We ran r2SCAN on a (100)-oriented IrCu surface (P4/nmm) (d_slab = 10.8 Å) and found that its density of states within about 0.2 eV of the Fermi energy is 0.815 states/eV per atom. When a (010)-oriented Ba5RhAu2 surface (Pbam) (d_slab = 13.4 Å) is calculated with r²SCAN+SOC, the density of states within about 0.2 eV of the Fermi energy is 0.794 states/eV per atom. We ran r2SCAN on a (010)-oriented TaNbNi surface (Fddd) (d_slab = 4.2 Å) and found that its density of states within about 0.2 eV of the Fermi energy is 1.356 states/eV per atom. When the (110) surface of WAg (Cmme) (10.3 Å film) is calculated with OFR2, the density of states within about 0.2 eV of the Fermi energy is 0.589 states/eV per atom. When a (0001)-oriented K4PdAs2 surface (R-3m) (d_slab = 9.2 Å) is calculated with HSE06, the density of states within about 0.2 eV of the Fermi energy is 0.434 states/eV per atom. When Ba3MgAg2 (P4/mmm) is calculated with MS-B86bl, the density of states within about 0.2 eV of the Fermi energy is 1.030 states/eV per atom. We ran PBEsol on a (10-10)-oriented Y3PdAl5 surface (P-62m) (d_slab = 6.0 Å) and found that its density of states within about 0.2 eV of the Fermi energy is 1.039 states/eV per atom. We ran r²SCAN+D4 on a (101)-oriented Ba3Sr4 surface (I4/mmm) (d_slab = 4.7 Å) (remark: doubtful) and found that its density of states within about 0.2 eV of the Fermi energy is 1.565 states/eV per atom. When a (10-10)-oriented PdNi5 surface (P-62m) (d_slab = 3.8 Å) is calculated with LDA, the density of states within about 0.2 eV of the Fermi energy is 1.844 states/eV per atom, the spin polarization near the Fermi level is -81.56 % and the maximum atom-resolved spin moment is 0.802 μB. We ran MS-PBEl on Pd6SnSb2 (P-62m) and found that its density of states within about 0.2 eV of the Fermi energy is 0.368 states/eV per atom. We ran HSE06 on PdAuAg4 (C2/m) and found that its density of states within about 0.2 eV of the Fermi energy is 0.216 states/eV per atom. When a (11-20) film of Ag3Al (about 9 Å thick) is calculated with r2SCAN, the density of states within about 0.2 eV of the Fermi energy is 0.291 states/eV per atom. When a (10-10)-oriented CaAg2Ga surface (R-3m) (d_slab = 7.8 Å) is calculated with HSE06, the density of states within about 0.2 eV of the Fermi energy is 0.461 states/eV per atom. We ran PBEsol on a (001)-oriented Co4InS8 surface (F-43m) (d_slab = 4.8 Å) and found that its density of states within about 0.2 eV of the Fermi energy is 0.460 states/eV per atom, its spin polarization near the Fermi level is -38.68 % and its maximum atom-resolved spin moment is 0.636 μB. When a (110)-oriented Fr2NbBr6 surface (Fm-3m) (d_slab = 11.4 Å) is calculated with HISS, the density of states within about 0.2 eV of the Fermi energy is 0.591 states/eV per atom. When a (100)-oriented Y3CBi surface (P4/mbm) (d_slab = 6.9 Å) is calculated with r2SCAN, the density of states within about 0.2 eV of the Fermi energy is 0.726 states/eV per atom. When trititanium aluminide (I4/mmm) is calculated with HSE06, the density of states within about 0.2 eV of the Fermi energy is 0.588 states/eV per atom and the ⟨v_F⟩ is 3.511 10⁵ m/s. When a (11-20)-oriented Ge3Si2C surface (P3m1) (d_slab = 7.3 Å) is calculated with GAM, the density of states within about 0.2 eV of the Fermi energy is 0.176 states/eV per atom. We ran HSE06 on a (100)-oriented Ta4Mo surface (I4/m) (d_slab = 10.9 Å) and found that its density of states within about 0.2 eV of the Fermi energy is 0.783 states/eV per atom. We ran BEEF-vdW on a thin (110)-oriented layer of V2Mo (≈11 Å thick, V → Si substitution at the outermost V sites) and found that its density of states within about 0.2 eV of the Fermi energy is 0.766 states/eV per atom. When a (010)-oriented Ba3Ga2Ge2 surface (Immm) (d_slab = 12.4 Å) is calculated with HSEsol, the density of states within about 0.2 eV of the Fermi energy is 0.432 states/eV per atom. We ran PBEsol on a (110)-oriented WMn2Ga surface (P4/mmm) (d_slab = 4.2 Å) and found that its density of states within about 0.2 eV of the Fermi energy is 0.563 states/eV per atom, its spin polarization near the Fermi level is -27.88 % and its maximum atom-resolved spin moment is 1.854 μB. We ran HSE06 on a (110)-oriented RhCu surface (I41/amd) (d_slab = 11.7 Å) and found that its density of states within about 0.2 eV of the Fermi energy is 0.569 states/eV per atom. When a (010)-oriented Ni7Al3 surface (C2/m) (d_slab = 5.4 Å) is calculated with WC, the density of states within about 0.2 eV of the Fermi energy is 0.941 states/eV per atom.